Computed values

Task: estimate the r²SCAN+rVV10 result for the band of the B-H stretch of BH3 bonded to Si (the higher in wavenumber of 2 such; one mode per cell) at the reacting site after the step B2H6(g) → BH3* + BH3(g) (at two neighbouring top atoms (bare Si and bare Si)) on Si(111) surface with all other sites capped by H (1.2 nm² supercell) (remark: the product may have lower forms).
Answer: mean length of the bonds involved in the stretch 1.209 Å and interatomic force constant along the bond axis, from the Cartesian Hessian 19.2 eV/Å²

Task: estimate the r²SCAN+rVV10 result for a freestanding (001)-oriented antipolar Pbca ZrO2 thin film with a thickness of 6 cation layers (hkl with respect to a = 10.1 Å, b = 5.3 Å, c = 5.1 Å, bare surfaces, 1 La on Zr sites and 1 interstitial H per 53 Å² supercell, dopants in cation layer 2 from the surface) (remark: not checked against measurements).
Answer: solution energy with chemical potentials set by H2O, hexagonal La2O3 and monoclinic ZrO2 -0.645 eV per La and E_vac offset change vs. undoped film (dopant-side face − far face) 0.06 eV

Q: What does DD-r²SCAN give for a substitutional P impurity at the Si site neighboring a substitutional C impurity at the O site in α-quartz SiO2 (total magnetic moment 1 μB for q = 0 and 0 μB for q = -1)?
A: The (−1/0) thermodynamic transition level above the valence band edge is 6.99 eV and the (−1/0) thermodynamic transition level below the conduction band edge is 3.59 eV.

Q: What does r²SCAN+rVV10 give for one CO molecule in GeSe2 in the amorphous state (single-cell bottleneck, center-to-nearest-atom distance 2.44 Å in the pristine glass, closest approach 2.56 Å between C and Se, evaluated at the transition state) (remark: a learned potential made the glass; a lower path may be missing)?
A: The highest harmonic eigenfrequency of the guest with the glass immobilised is 2030 cm-1, the 2nd highest harmonic frequency from the guest-only partial Hessian is 330 cm-1, the rigid-host harmonic frequency ω of guest mode 3 (in descending order of frequency) is 200 cm-1, the 4th highest guest harmonic frequency in the frozen-host approximation is 190 cm-1 and the 5th highest guest harmonic frequency in the frozen-host approximation is 160 cm-1.

Task: estimate the HSE06 (partly with r²SCAN force constants) + T-matrix and Boltzmann transport result for Mo on B's site in zinc-blende BP (F-43m) (neutral, 1 unpaired electron, 1e20 defects/cm³) (remark: the same calculation in r2SCAN missed its lab check; leaves out scattering by the defect's spin or reorientation; rough, as its electronic state depends on the k-points; the force constants are rough).
Answer: κ_lat at 300 K with boundary scattering (L = 20 nm) 26.1 W/mK, κ_lat at 300 K with boundary scattering (L = 100 nm) 54.4 W/mK and κ_lat at 300 K with boundary scattering (L = 1000 nm) 83.9 W/mK

Task: estimate the r²SCAN+rVV10 result for an isolated Al adatom at the A-type step (square microfacet) of Mg(0001) (remark: this method missed its lab check on metal adatoms; one such structure, met by chance).
Answer: adsorption energy relative to the gas-phase atom after incorporation into or restructuring of the surface -3.449 eV

Task: estimate the PBEsol on r²SCAN geometries result for an B atom occupying an Ru site in amorphous Ru72B28 (average over sites) (remark: the same calculation in r2SCAN missed its lab check; a learned potential made the glass; some hops differ from the host atom's; only 2 sites gave a value; sites were chosen for an easy hop of the host's atom).
Answer: E_a(vacancy hop) − E_a(Ru self-hop), from barrier difference minus vacancy binding 0.62 eV

Task: estimate the HSE06 ΔSCF on r²SCAN+rVV10 geometries result for an N atom (in C6H18N3Sn; bonded to 2 C and Sn; accepting an H bond from O) of the adsorbed product of the step O-H* + Sn(NMe2)4 → O-Sn(NMe2)3* + HNMe2 on hydroxylated wurtzite-phase ZnO(10-10) carrying 3.0 terminal and 3.0 bridging OH with 3.0 co-adsorbed H2O per nm² (areal coverage of 0.75 per square nanometer) (remark: not checked against measurements; the product may have lower forms).
Answer: N 1s BE shift vs. N bonded to 2 C and Sn in Sn(NMe2)4(g) -0.30 eV

Task: estimate the transition-state theory on rev-vdW-DF2//r²SCAN+rVV10 result for the etch step (*N)2SiF2 + HF(g) + HF(g) → (*N)SiF3 + *NH + HF(g) (HF breaking the Si-N back bond, with a second HF as the proton's relay; once the site has reacted with 1 HF) on amorphous Si3N4 substrate covered with NH2 at 4.3 per nm² and NH at 4.3 per nm² (central Si with r(Si–F) = 1.59, 1.60 Å and r(Si–N) = 1.71, 1.73 Å before reaction, scissile bond 1.71 Å, A_cell = 1.16 nm²) (remark: r2SCAN+rVV10 missed its lab check on barriers; a higher saddle may lie on the way; a proton is already shared or passed in the adsorbed state; its edge-sharing tetrahedra may be unusually reactive; one patch of a glass that a learned potential made; one site of one small amorphous model; the surface is metastable, as it has a lower form).
Answer: log₁₀[k(25 °C)/s⁻¹] for reaction from the adsorbed complex -6.1, log₁₀[k(250 °C)/s⁻¹] for reaction from the adsorbed complex 1.9 and log₁₀[k(600 °C)/s⁻¹] for reaction from the adsorbed complex 6.2

Q: What does GGA-PBEsol give for a perovskite superlattice with SrZrO3 and BaZrO3 layered parallel to the (111) plane (1 and 1 cation planes in turn, stress-free, space group Pmn21, pseudocubic axes a ≤ b ≤ c, single domain at 0 K and fixed strain) (remark: not checked against measurements; the cell is polar, so this may be a frozen ferroelectric's response)?
A: The secant permittivity along the layer normal between ±1 MV/cm is 46.3, the P(1 MV/cm) − P(0) normal to the layers is 4.01 μC/cm² and the dielectric energy density under a field of 1 MV/cm applied normal to the layers is 2.00 J/cm³.

Q: What does r²SCAN+rVV10 give for the 6-cation-layer brookite TiO2(010) slab in vacuum (Miller indices referred to a 9.2 × 5.4 × 5.1 Å cell, 2 H2O adsorbed per 47 Å² surface cell on each side) (remark: the same calculation in HSE06 missed its lab check; sensitive to the arrangement of H; the k-mesh can miss a band edge)?
A: The bulk-referenced ionization potential (average of the two surfaces) is 7.11 eV.

Q: What does r²SCAN give for a Si dangling bond (backed by two Si and one Ge, a centre of the Pb family) near the interface of SiO2 on Si0.5Ge0.5(001) strained to Si (0.9 Å into the Si0.5Ge0.5 from interface 1, total charge 0, reaction: Si• + NH3 → Si-NH2 + H) (remark: one path at one site in one model; the bonds that change differ from those named; the released atom ends up bonded, not free; may include a change elsewhere in the stack; the products have a lower arrangement; only H's modes are counted; not checked against measurements)?
A: The zero-point energy contribution to the forward reaction barrier for hydrogen (¹H) is -0.213 eV, the forward-barrier shift from zero-point motion with deuterium is -0.151 eV, the zero-point energy correction to the reverse barrier for hydrogen is -0.089 eV, the ZPVE correction to the reverse reaction barrier with D is -0.063 eV, the ZPE(final state) − ZPE(initial state), H isotope is -0.125 eV and the ZPE(final state) − ZPE(initial state), D isotope is -0.088 eV.

Q: What does r²SCAN give for the polar o-phase of Hf0.5Zr0.5O2 (Pca2₁) (epitaxially strained to the (101) plane of the polar phase at -1% biaxial strain, in its own lowest-energy orientation, single Hf16Zr16O64 SQS) (remark: not checked against measurements)?
A: The shortest axis of the pseudocubic unit cell is 5.000 Å, the b_pc (a_pc ≤ b_pc ≤ c_pc) is 5.075 Å and the longest pseudocubic lattice parameter is 5.264 Å.

Q: What does r²SCAN give for an H atom (neighbours Zn at 1.88 Å (which has 4 O), Zn at 1.90 Å (3 O), Zn at 1.97 Å (4 O); nearest O at 2.92 and 2.95 Å) at an O vacancy holding one H (charge +1; as H on metal; the missing O was bonded to 4 Zn; nearest metals Zn at 1.9 Å, Zn at 2.0 Å, Zn at 2.0 Å, Zn at 3.0 Å and Zn at 3.5 Å) in amorphous oxide of In and Zn in the atomic ratio 1:3 (remark: such values missed their lab check, which had only other elements; a learned potential made the glass)?
A: The C_Q(²H) is -0.028 MHz and the electric-field-gradient (EFG) asymmetry η is 0.66.

Q: What does PBEsol on r²SCAN geometries give for an extra Ga atom in amorphous WSi2 (relaxed from the largest voids, mean over sites) (remark: not checked against measurements; a learned potential made the glass)?
A: The E_sol vs. bulk Ga is 0.44 eV.

Task: estimate the r²SCAN on HSE06 geometries result for an O self-interstitial neighboring a substitutional W impurity at the Hf site in ZrHfO4 (Pc, #7) (polar orthorhombic phase, Hf and Zr in alternate (001) planes, charge -1, spin 1/2, about C1 symmetry, nucleus: Hf with 7 O at 2.07 to 2.26 Å, 3.6 Å from the atom with the most spin).
Answer: site spin magnetisation (Voronoi-cell integration) 0.006 electrons

Q: What does RPBE//rev-vdW-DF2 give for the reaction Ni(tmeda)Cl2* → Ni(CH3N(CH2)CH2CH2N(CH3)CH3)Cl2* + H* on Al/Ni-terminated NiAl(110) precovered with 11.0 H per nm² (1.64 nm² cell, tmeda: tetramethylethylenediamine) (remark: may be bound too weakly, as this method favours another spin)?
A: The activation barrier relative to the adsorbed reactant is 2.04 eV and the ΔE_TS relative to the clean surface (gas-phase reference for both) is 0.31 eV.

Task: estimate the r²SCAN ΔSCF on r²SCAN+rVV10 geometries result for an N atom (in C4H10N; bonded to 2 C, and to Ti of the surface) of the adsorbed product of the step Ta(NtBu)(NEt2)3 → Ta(NtBu)(NEt2)2* + NEt2* on clean TiN(100) (areal coverage of 0.86 per square nanometer) (remark: its lab check passed, but had no case like this; the product may have lower forms).
Answer: initial-state contribution to the N 1s core-level shift relative to the substrate peak -0.31 eV

Task: estimate the HSE result for near-interface O vacancy in GeO2/Ge(001) (depth 2.7 Å from interface 1 into amorphous GeO2, site bonded to 2 Ge, E_F at VBM(Ge), relative to gas-phase O2 molecules) (remark: one site in one model; includes a wider rearrangement of the stack; its rebonding leaves an atom further out short of a bond; not converged with the cell's size; not checked against measurements).
Answer: formation energy, charge state -2 4.78 eV

Task: estimate the optB88-vdW//rev-vdW-DF2 result for the RuCl2(CO)3* fragmentation step giving RuCl2(CO)2* + CO* on a RuAl(110) slab with an Al/Ru mixed termination (remark: this method puts whole depositions too far uphill).
Answer: ΔE_rxn (species adsorbed separately) -0.76 eV

Task: estimate the rev-vdW-DF2 result for SiH2CH3 adsorbed at 1.3 iPr-amd nm⁻² precoverage on the Si-terminated CoSi2(111) surface (1.49 nm² cell, iPr-amd: N,N'-diisopropylacetamidinate).
Answer: minimum bond length from adsorbed-species silicon to surface cobalt 2.36 Å, minimum Si-Si bond length between adsorbate and surface 2.83 Å, d(C–H) in the adsorbate 1.10 Å, d(C–Si) in the adsorbate 1.91 Å and maximum Si-H bond length within the adsorbate 1.52 Å

Q: What does r²SCAN+rVV10 give for the band of the antisymmetric Si-Cl stretch of Cl bonded to Si (3 modes per cell) at the reacting site before the step O-Si(SiCl3)Cl2* + H2O → O-Si(SiCl3)Cl(OH)* + HCl (earlier: Si2Cl6 binds at O-H and loses Cl as HCl; SiCl3 = trichlorosilyl) on amorphous InGaZnO4 with a surface OH density of 6.9 nm⁻² (1.2 nm² supercell) (remark: such values missed their lab check in r2SCAN+rVV10; one small patch, and a learned potential made the glass)?
A: The intensity-weighted centroid of the harmonic frequencies is 568 cm-1 and the ω_harm (D in place of H) is 566 cm-1.

Q: What does r²SCAN give for an In atom (bonded to 4 O; 3.69 Å from the defect) at an O vacancy holding one H (charge +1; as H on metal; the missing O was bonded to 2 In and 2 Zn; nearest metals Zn at 1.9 Å, In at 2.2 Å, In at 2.4 Å, Zn at 2.7 Å and Zn at 3.6 Å) in amorphous oxide of In and Zn in the atomic ratio 1:5 (remark: such values missed their lab check, which had only other elements; a learned potential made the glass)?
A: The QCC C_Q for In-115 is -216 MHz and the electric-field-gradient (EFG) asymmetry η is 0.25.

Task: estimate the TASK result for As_Al near the Al2O3/In0.5Ga0.5As(001) heterointerface on the cation-terminated face (2.1 Å into the amorphous Al2O3 from interface 1, the upper cation-terminated (001) face of In0.5Ga0.5As against Al2O3, at a site bonded to 6 O) (remark: one site in one model; a metastable level in HSE06; the same calculation in HSE06 missed its lab check).
Answer: E_t − E_v (+2/+1), In0.5Ga0.5As 0.68 eV

Task: estimate the HSE result for Ga on As's site next to interstitial Li in zinc-blende GaAs (F-43m) (in its lowest form at each charge) (remark: the spin is unsure; it may have changed its form).
Answer: change in defect formation energy at -2% biaxial strain in the (001) plane, most favorable orientation, charge state +1, Fermi level at the VBM 136 meV

Q: What does LAK with a full core hole on r²SCAN geometries give for an O atom (neighbours Ga at 1.86 Å (which has 4 O), Ga at 2.08 Å (4 O), In at 2.13 Å (5 O), In at 2.47 Å (6 O); 2.46 Å from the defect) at an O vacancy (charge 0; the missing O was bonded to 1 In and 2 Ga; nearest metals In at 1.8 Å, Ga at 1.8 Å, Ga at 2.7 Å, Ga at 3.0 Å and In at 3.6 Å) in amorphous oxide of In and Ga in the atomic ratio 2:1 (remark: such values missed their lab check; a learned potential made the glass; the structure isn't a minimum in HSE06; it may ionize in a larger cell)?
A: The O K-edge absorption onset shift relative to the same atom without the defect is -0.43 eV and the O K-edge XANES centroid shift (same atom, with defect minus without) is -0.26 eV.

Task: estimate the HSE result for Lu on Hf's site next to Ti on Hf's site in monoclinic HfO2 (P21/c) (charge +2, spin 3/2, about C1 symmetry).
Answer: total spin population on the Hf atoms -0.08 electrons, total spin population on the Lu atoms -0.01 electrons, total spin population on the O atoms 3.14 electrons and total spin population on the Ti atoms -0.06 electrons

Task: estimate the r²SCAN result for a Si vacancy with added 3 H near the interface of HfO2/SiO2 on Si0.75Ge0.25(001) strained to Si (3.1 Å into Si0.75Ge0.25 from interface 1 (top (001) face of Si0.75Ge0.25, in contact with SiO2)) (remark: one site in one model; the defect moves or rebonds away from this site; not checked against measurements).
Answer: final-minus-initial energy of the passivation reaction, exchanging atoms with molecular H2, at E_F = E_v + E_g/2 of Si0.75Ge0.25 -2.08 eV

Task: estimate the optB88-vdW//rev-vdW-DF2 result for CH3C(CH)CH2* → CH3C(CH)CH* + H* on Al/Cu-terminated θ-CuAl2(101) (remark: the same calculation in rev-vdW-DF2 missed its lab check; the surface itself rearranges).
Answer: activation barrier relative to the adsorbed reactant 1.33 eV

Task: estimate the r²SCAN result for B diffusion along the Σ3 (111)[1-10] symmetric tilt grain boundary in fcc Cu (remark: this method missed its lab check).
Answer: diffusion barrier of interstitial B along [1-10] 0.73 eV and diffusion barrier of interstitial B along [11-2] 0.73 eV

Task: estimate the r²SCAN result for an O atom (bonded to 3 Ga; 3.14 Å from the defect) at an O vacancy (charge 0; the missing O was bonded to 2 Ga and 2 Zn; nearest metals Ga at 1.6 Å, Ga at 1.8 Å, Zn at 2.5 Å, Zn at 2.6 Å and Zn at 2.8 Å) in amorphous oxide of Ga and Zn in the atomic ratio 2:1 (remark: such values missed their lab check; a learned potential made the glass).
Answer: electric quadrupole coupling constant C_Q of the O-17 nucleus 5.06 MHz and electric-field-gradient (EFG) asymmetry η 0.28

Q: What does CCSD(T)//ωB97X-D3(BJ) give for FeBr(CO)3 → Fe(CO)3 + Br (gas phase) (remark: not checked against measurements; some of this molecule's thresholds have a large triples correction; a ground state's spin is unsure; spin-contaminated)?
A: The bond dissociation energy D_0 is 3.11 eV.